Computed values

Br adatom on Mo(321) | RPBE//rev-vdW-DF2 (remark: the same calculation in rev-vdW-DF2 missed its lab check on binding energies) | adsorption free energy in the harmonic approximation at 200 °C and 10 Pa: -2.80 eV | adsorption free energy in the harmonic approximation at 300 °C and 10 Pa: -2.59 eV | adsorption free energy in the harmonic approximation at 400 °C and 10 Pa: -2.39 eV
AlH2(N(CH3)2)* on mixed Al/Ir-terminated IrAl(110) | optB88-vdW//rev-vdW-DF2 (remark: the same calculation in rev-vdW-DF2 missed its lab check on binding energies; a bond is so stretched that an adsorbate may be little more than its pieces) | adsorption free energy in the harmonic approximation at 200 °C and 10 Pa: -2.20 eV | adsorption free energy in the harmonic approximation at 300 °C and 10 Pa: -1.95 eV | adsorption free energy in the harmonic approximation at 400 °C and 10 Pa: -1.70 eV
cyclo[CH2CH2CH2CH2CH2CH2] adsorbed on Ru(10-15) | rev-vdW-DF2 (remark: this method missed its lab check on binding energies) | adsorption free energy in the harmonic approximation at 200 °C and 10 Pa: 0.28 eV | adsorption free energy in the harmonic approximation at 300 °C and 10 Pa: 0.51 eV | adsorption free energy in the harmonic approximation at 400 °C and 10 Pa: 0.74 eV
(CH3)3CNH2 adsorbed on Ni(111) | rev-vdW-DF2 (remark: this method missed its lab check on binding energies) | adsorption free energy in the harmonic approximation at 200 °C and 10 Pa: 0.08 eV | adsorption free energy in the harmonic approximation at 300 °C and 10 Pa: 0.34 eV | adsorption free energy in the harmonic approximation at 400 °C and 10 Pa: 0.60 eV
C2H4 adsorbed on Co(0001) | rev-vdW-DF2 (remark: this method missed its lab check on binding energies) | adsorption free energy in the harmonic approximation at 200 °C and 10 Pa: 0.03 eV | adsorption free energy in the harmonic approximation at 300 °C and 10 Pa: 0.28 eV | adsorption free energy in the harmonic approximation at 400 °C and 10 Pa: 0.53 eV
(CH3)3CNH2 adsorbed on Si-terminated tetragonal MoSi2(112) | rev-vdW-DF2 (remark: this method missed its lab check on binding energies) | adsorption free energy in the harmonic approximation at 200 °C and 10 Pa: -0.03 eV | adsorption free energy in the harmonic approximation at 300 °C and 10 Pa: 0.24 eV | adsorption free energy in the harmonic approximation at 400 °C and 10 Pa: 0.49 eV
SiH3CH2CHCH2* on the Si-terminated RhSi(011) surface (MnP structure type, axes b < a < c) | rev-vdW-DF2 (remark: this method missed its lab check on binding energies) | adsorption free energy in the harmonic approximation at 200 °C and 10 Pa: 0.37 eV | adsorption free energy in the harmonic approximation at 300 °C and 10 Pa: 0.66 eV | adsorption free energy in the harmonic approximation at 400 °C and 10 Pa: 0.95 eV
CH3OH adsorbed on Si-terminated C49-TiSi2(021) (axes a < c < b) | rev-vdW-DF2 (remark: this method missed its lab check on binding energies) | adsorption free energy in the harmonic approximation at 200 °C and 10 Pa: 0.65 eV | adsorption free energy in the harmonic approximation at 300 °C and 10 Pa: 0.88 eV | adsorption free energy in the harmonic approximation at 400 °C and 10 Pa: 1.10 eV
HiPr-amd adsorbed on Cu(111), HiPr-amd: N,N'-diisopropylacetamidine | rev-vdW-DF2 (remark: this method missed its lab check on binding energies) | adsorption free energy in the harmonic approximation at 200 °C and 10 Pa: 0.36 eV | adsorption free energy in the harmonic approximation at 300 °C and 10 Pa: 0.65 eV | adsorption free energy in the harmonic approximation at 400 °C and 10 Pa: 0.94 eV
IrF5 adsorbate on Ir(211) | optB88-vdW//rev-vdW-DF2 (remark: the same calculation in rev-vdW-DF2 missed its lab check on binding energies) | adsorption free energy in the harmonic approximation at 200 °C and 10 Pa: -3.03 eV | adsorption free energy in the harmonic approximation at 300 °C and 10 Pa: -2.73 eV | adsorption free energy in the harmonic approximation at 400 °C and 10 Pa: -2.43 eV
adsorbed CH3CH2CH2CH3 on N/Ti-terminated TiN(100) | r2SCAN+rVV10//rev-vdW-DF2 (remark: the same calculation in rev-vdW-DF2 missed its lab check on binding energies) | adsorption free energy in the harmonic approximation at 200 °C and 10 Pa: 0.60 eV | adsorption free energy in the harmonic approximation at 300 °C and 10 Pa: 0.83 eV | adsorption free energy in the harmonic approximation at 400 °C and 10 Pa: 1.05 eV
CH3CH2CHCH2 adsorbate on Rh(211) | optB88-vdW//rev-vdW-DF2 (remark: the same calculation in rev-vdW-DF2 missed its lab check on binding energies) | adsorption free energy in the harmonic approximation at 200 °C and 10 Pa: -0.44 eV | adsorption free energy in the harmonic approximation at 300 °C and 10 Pa: -0.17 eV | adsorption free energy in the harmonic approximation at 400 °C and 10 Pa: 0.10 eV
SiI3OCH3 adsorbed on Si-terminated TaSi2(10-12) | rev-vdW-DF2 (remark: this method missed its lab check on binding energies) | adsorption free energy in the harmonic approximation at 200 °C and 10 Pa: 0.73 eV | adsorption free energy in the harmonic approximation at 300 °C and 10 Pa: 1.01 eV | adsorption free energy in the harmonic approximation at 400 °C and 10 Pa: 1.29 eV
HI adsorbate on W(110) | rev-vdW-DF2 (remark: this method missed its lab check on binding energies) | adsorption free energy in the harmonic approximation at 200 °C and 10 Pa: 0.25 eV | adsorption free energy in the harmonic approximation at 300 °C and 10 Pa: 0.48 eV | adsorption free energy in the harmonic approximation at 400 °C and 10 Pa: 0.70 eV
atomic iodine adsorbed on Al3Sc(111) exposing both Al and Sc atoms | rev-vdW-DF2 (remark: this method missed its lab check on binding energies) | adsorption free energy in the harmonic approximation at 200 °C and 10 Pa: -2.08 eV | adsorption free energy in the harmonic approximation at 300 °C and 10 Pa: -1.88 eV | adsorption free energy in the harmonic approximation at 400 °C and 10 Pa: -1.68 eV
CH2CCHCCH adsorbed on Ni/Si-terminated NiSi(010) (axes b < a < c) | optB88-vdW//rev-vdW-DF2 (remark: the same calculation in rev-vdW-DF2 missed its lab check on binding energies) | adsorption free energy in the harmonic approximation at 200 °C and 10 Pa: -2.63 eV | adsorption free energy in the harmonic approximation at 300 °C and 10 Pa: -2.29 eV | adsorption free energy in the harmonic approximation at 400 °C and 10 Pa: -1.95 eV
adsorbed SiH2Cl2 on Si/Ti-terminated Ti5Si3(0001) | optB88-vdW//rev-vdW-DF2 (remark: the same calculation in rev-vdW-DF2 missed its lab check on binding energies; the program warned about an electronic state; some starts fell apart, so it may be short-lived) | adsorption free energy in the harmonic approximation at 200 °C and 10 Pa: -1.30 eV | adsorption free energy in the harmonic approximation at 300 °C and 10 Pa: -1.03 eV | adsorption free energy in the harmonic approximation at 400 °C and 10 Pa: -0.77 eV
NiCp(NO) adsorbed on Al/Ni-terminated NiAl(110) | optB88-vdW//rev-vdW-DF2 (remark: the same calculation in rev-vdW-DF2 missed its lab check on binding energies) | adsorption free energy in the harmonic approximation at 200 °C and 10 Pa: -0.90 eV | adsorption free energy in the harmonic approximation at 300 °C and 10 Pa: -0.62 eV | adsorption free energy in the harmonic approximation at 400 °C and 10 Pa: -0.35 eV
SiH3F/CoSi2(111) (Si-terminated) | optB88-vdW//rev-vdW-DF2 (remark: the same calculation in rev-vdW-DF2 missed its lab check on binding energies) | adsorption free energy in the harmonic approximation at 200 °C and 10 Pa: 0.74 eV | adsorption free energy in the harmonic approximation at 300 °C and 10 Pa: 0.95 eV | adsorption free energy in the harmonic approximation at 400 °C and 10 Pa: 1.15 eV
Al(CH3CH(CH2)CH3)F2(ads) on gamma-TiAl(110) (Al-terminated) | RPBE//rev-vdW-DF2 (remark: the same calculation in rev-vdW-DF2 missed its lab check on binding energies) | adsorption free energy in the harmonic approximation at 200 °C and 10 Pa: 0.23 eV | adsorption free energy in the harmonic approximation at 300 °C and 10 Pa: 0.51 eV | adsorption free energy in the harmonic approximation at 400 °C and 10 Pa: 0.79 eV